DFT results

LDA predicts that hexagonal As2F2SbV (P-6m2) (-4.5% biaxial strain in the (0001) plane, other dimensions held) has a theoretical E_g of 0.0 eV.
GFN1-xTB (tight binding) gives trigonal C4Si3Ti (P3m1) (on the lattice of ZrSi3C4) a theoretical E_g of 0.6 eV.